Computed values

Task: estimate the ωB97X-D3(BJ) result for gaseous C2HF3 (name: trifluoroethylene).
Answer: min. signed Hirshfeld charge on one F atom -0.07 e, maximum Hirshfeld atomic charge q_max(F) -0.05 e, net charge on the CH group from Hirshfeld population analysis 0.06 e and Hirshfeld charge of the C atom with no attached H 0.12 e

Q: What does ωB97X-D3(BJ) give for gaseous CF3CH2OCF2CHF2⁻ (doublet, in loosely held pieces, anion of: 1,1,2,2-tetrafluoroethyl 2,2,2-trifluoroethyl ether)?
A: The min. signed Hirshfeld charge on one F atom is -0.21 e, the maximum Hirshfeld atomic charge q_max(F) is -0.09 e, the net atomic charge of oxygen in the Hirshfeld scheme is -0.42 e, the lowest Hirshfeld spin population on a single F atom is 0.00, the maximum Hirshfeld net spin (α − β) at any one fluorine centre is 0.03 and the Hirshfeld spin density on O is 0.00.

Task: estimate the ωB97X-D3(BJ) result for gaseous n-C4F9 (name: nonafluorobutyl radical).
Answer: min. signed Hirshfeld charge on one F atom -0.07 e, maximum Hirshfeld atomic charge q_max(F) -0.05 e, min. signed Hirshfeld charge on one C atom 0.13 e, maximum Hirshfeld atomic charge q_max(C) 0.22 e, lowest Hirshfeld spin population on a single F atom 0.00 and maximum Hirshfeld net spin (α − β) at any one fluorine centre 0.12

Q: What does ωB97X-D3(BJ) give for gaseous C6HF5⁻ (doublet, anion of: pentafluorobenzene)?
A: The min. signed Hirshfeld charge on one F atom is -0.17 e, the maximum Hirshfeld atomic charge q_max(F) is -0.11 e, the minimum Hirshfeld atomic charge among C atoms with no attached H is -0.11 e, the highest Hirshfeld charge among C atoms not bonded to H is -0.01 e, the net charge on the CH group from Hirshfeld population analysis is -0.14 e and the lowest Hirshfeld spin population on a single F atom is 0.01.

Task: estimate the ωB97X-D3(BJ) result for gaseous C3F8⁻ (doublet, much stretched, anion of: octafluoropropane) (remark: the ion is at best metastable).
Answer: min. signed Hirshfeld charge on one F atom -0.49 e, maximum Hirshfeld atomic charge q_max(F) -0.10 e, min. signed Hirshfeld charge on one C atom -0.09 e, maximum Hirshfeld atomic charge q_max(C) 0.16 e, lowest Hirshfeld spin population on a single F atom 0.01 and maximum Hirshfeld net spin (α − β) at any one fluorine centre 0.29

Task: estimate the ωB97X-D3(BJ) result for gaseous CH2FCHF (name: 1,2-difluoroethyl radical).
Answer: min. signed Hirshfeld charge on one F atom -0.14 e, maximum Hirshfeld atomic charge q_max(F) -0.07 e, net charge on the CH group from Hirshfeld population analysis 0.09 e, net charge on the CH2 group from Hirshfeld population analysis 0.12 e, lowest Hirshfeld spin population on a single F atom 0.06 and maximum Hirshfeld net spin (α − β) at any one fluorine centre 0.13

Task: estimate the ωB97X-D3(BJ) result for gaseous c-C4H3F5⁻ (doublet, much stretched, anion of: 1,1,2,2,3-pentafluorocyclobutane) (remark: the ion is at best metastable).
Answer: min. signed Hirshfeld charge on one F atom -0.55 e, maximum Hirshfeld atomic charge q_max(F) -0.10 e, lowest Hirshfeld spin population on a single F atom 0.00 and maximum Hirshfeld net spin (α − β) at any one fluorine centre 0.20

Task: estimate the ωB97X-D3(BJ) result for gaseous C2F5I⁻ (doublet, anion of: pentafluoroiodoethane).
Answer: min. signed Hirshfeld charge on one F atom -0.12 e, maximum Hirshfeld atomic charge q_max(F) -0.09 e, min. signed Hirshfeld charge on one C atom -0.02 e, maximum Hirshfeld atomic charge q_max(C) 0.15 e, net atomic charge of iodine in the Hirshfeld scheme -0.60 e and lowest Hirshfeld spin population on a single F atom 0.00

Task: estimate the ωB97X-D3(BJ) result for gaseous C2F5 (name: pentafluoroethyl radical).
Answer: min. signed Hirshfeld charge on one F atom -0.07 e, maximum Hirshfeld atomic charge q_max(F) -0.05 e, min. signed Hirshfeld charge on one C atom 0.10 e, maximum Hirshfeld atomic charge q_max(C) 0.20 e, lowest Hirshfeld spin population on a single F atom 0.00 and maximum Hirshfeld net spin (α − β) at any one fluorine centre 0.11

Q: What does ωB97X-D3(BJ) give for gaseous CHF2CF2CH2F (name: 1,1,2,2,3-pentafluoropropane)?
A: The min. signed Hirshfeld charge on one F atom is -0.10 e, the maximum Hirshfeld atomic charge q_max(F) is -0.07 e, the net charge on the CH2 group from Hirshfeld population analysis is 0.14 e, the Hirshfeld charge of the C atom with no attached H is 0.10 e and the net charge on the CH group from Hirshfeld population analysis is 0.17 e.

Q: What does ωB97X-D3(BJ) give for gaseous CF3CHFCF3⁺ (doublet, cation of: 1,1,1,2,3,3,3-heptafluoropropane)?
A: The min. signed Hirshfeld charge on one F atom is -0.03 e, the maximum Hirshfeld atomic charge q_max(F) is 0.07 e, the minimum Hirshfeld atomic charge among C atoms with no attached H is 0.23 e, the highest Hirshfeld charge among C atoms not bonded to H is 0.35 e, the net charge on the CH group from Hirshfeld population analysis is 0.25 e and the lowest Hirshfeld spin population on a single F atom is 0.00.

Task: estimate the ωB97X-D3(BJ) result for gaseous c-C5F10⁺ (doublet, cation of: decafluorocyclopentane).
Answer: min. signed Hirshfeld charge on one F atom -0.05 e, maximum Hirshfeld atomic charge q_max(F) 0.05 e, min. signed Hirshfeld charge on one C atom 0.14 e, maximum Hirshfeld atomic charge q_max(C) 0.25 e, lowest Hirshfeld spin population on a single F atom 0.00 and maximum Hirshfeld net spin (α − β) at any one fluorine centre 0.09